First-principles data

We ran r2SCAN+rVV10 on F-43m GaAs(110) on F-43m SiGe(110), fit 2 and found that its interface separation energy is 1.63 J m⁻², its minimum interfacial distance is 2.40 Å and its interface dipole potential is -0.278 eV.